At the r2SCAN with spin–orbit coupling level, HgCdO2 in #12 (remark: The undoped crystal's own electrons and holes change the coefficient by 10 μV/K or more up to 10¹⁸ per cm³ at 900 K, and the second set's often at heavier doping and lower temperature too. Those values hang on the gap, and on giving electrons and holes the same relaxation time. r2SCAN usually makes a gap too narrow. HSE06 gives these bands a gap of 1.97 eV) shows a ratio of electrical conductivity to relaxation time along the highest-conductivity axis at 600 K without doping of 0.0010 ×10¹⁸ per Ω m s, a ratio of electrical conductivity to relaxation time along the highest-conductivity axis at 900 K without doping of 0.047 ×10¹⁸ per Ω m s, an electrical conductivity divided by relaxation time (undoped, second-best conducting axis, 600 K) of 0.00064 ×10¹⁸ per Ω m s, an electrical conductivity divided by relaxation time (undoped, second-best conducting axis, 900 K) of 0.029 ×10¹⁸ per Ω m s, an undoped σ/τ along the least conducting axis at 600 K of 0.00047 ×10¹⁸ per Ω m s and an undoped σ/τ along the least conducting axis at 900 K of 0.022 ×10¹⁸ per Ω m s.

At the r2SCAN+rVV10 level, tin monosulfide (SnS) in #2 (evaluated at temperature T = 300 K) shows a median phonon MFP for thermal transport of 9.6 nm, a median phonon group velocity (heat-carrying modes) of 1.7 km s⁻¹ and a τ_median of heat-conducting phonons of 5.7 ps.